Compound	Space group	System	Theory	Remark	Result
reaction Mo((CH3)3CN)2(N(CH3)2)* → Mo((CH3)3CN)(N(CH3)2)* + (CH3)3CN* on Mo(321)	-	-	harmonic transition-state theory on rev-vdW-DF2	this method missed its lab check on barriers; a ligand is bound by another atom than usual	log₁₀(k_−1/s⁻¹), reverse step, per site with θ = 1 for each reacting adsorbate, T = 300 °C 0.2
bare (101) surface of anatase TiO2	-	ordered monolayer of the carboxylic acid C3H6O2 (R-COOH → RCOO* + H*, R = ethyl, H* on a surface anion)	optB88-vdW on rev-vdW-DF2 geometries	not checked against measurements; a small difference, which magnifies errors	ΔE_rxn per additional molecule for a coverage change from 2.58 to 3.45 nm⁻² (exothermic if negative) -1.6 eV
a Si dangling bond (backed by one Ge, one O and one Si) near the interface of HfO2/SiO2 on Si0.75Ge0.25(001) strained to Si	-	0.6 Å into the Si0.75Ge0.25 from interface 1, the upper (001) face of Si0.75Ge0.25 against SiO2, total charge 0, reaction: Si-F + H2O → Si-OH + HF	HSE06 + transition-state theory with a kT/h prefactor	one path at one site in one model; the molecule starts bonded to another atom; more than one step, with one saddle converged; not checked against measurements	base-10 logarithm of the zero-point-corrected forward rate in s⁻¹ at 125 °C -28.5; base-10 logarithm of the zero-point-corrected forward rate in s⁻¹ at 400 °C -11.4
TiO2:Dy,F (rutile, 1 Dy_Ti + 1 F_O in 8 f.u.)	-	most stable configuration found, cell and ions fully relaxed, Cm symmetry, ideal rutile axes (a ≤ b)	PBEsol on r2SCAN+rVV10 geometries	not checked against measurements	average Born effective charge of O along the a axis -2.83 e; mean Born charge of oxygen in the b direction -2.83 e; average c-axis Born charge of oxygen -3.31 e; average Born effective charge of F along the a axis -1.55 e; mean Born charge of fluorine in the b direction -1.55 e; average c-axis Born charge of fluorine -2.00 e
monoclinic (P21/c) ZrO2 with Sr on 3.12% of the cation sites and compensating vacancies on 1.56% of the O sites	-	clamped to the polar phase's (001) plane at +3% biaxial strain, in its own lowest orientation, one quasi-random Zr31SrO63 cell	HSE06 on r2SCAN+rVV10 geometries	not checked against measurements	computed energy gap (counting any defect levels) 5.24 eV
polar orthorhombic (Pca21) ZrO2 with La on 6.25% of the cation sites and Nb on 6.25% of the cation sites	-	stress-free, one quasi-random Zr28La2Nb2O64 cell, single domain, axis 1 the long one and 3 along the polarization as counted from fluorite	r2SCAN+rVV10	not checked against measurements	stress-form piezoelectric constant (e33) -2.01 C/m2; stress-form piezoelectric constant (e31) -2.14 C/m2; stress-form piezoelectric constant (e32) -2.00 C/m2; stress-form piezoelectric constant (e15) -0.30 C/m2; stress-form piezoelectric constant (e24) 0.80 C/m2
t-Hf0.5Zr0.5O2 (P42/nmc)	-	εxx = εyy = 0% referred to the polar phase's (111) plane, this phase's own lowest-energy orientation, one SQS realization, Hf16Zr16O64	LDA	not checked against measurements	computed energy gap 4.17 eV
α-quartz silica	P3_221	phosphorus–hydrogen complex (P(Si)–H(i)), charge 0, C1 symmetry, local vibrational mode: the highest of 6, mainly a stretch of P-H	r²SCAN	-	H→D isotope shift of the defect's harmonic vibrational frequency -689.0 1/cm; ratio of harmonic wavenumbers before and after replacing the H atom in the defect with deuterium 1.393